Simulation summary

[PBEsol on r2SCAN geometries] WC [P-6m2, #187], Pd impurity, chemical-potential range limited by precipitation of the pure elements or by vacancies forming spontaneously, without other compounds as competing phases (remark: the same calculation in r2SCAN missed its lab check): equilibrium activation energy Q for diffusion via W vacancies in the W-rich limit, measured from its lowest-energy site = 9.90 eV, equilibrium Ea for W-vacancy-assisted diffusion from the ground-state site, C-rich = 9.40 eV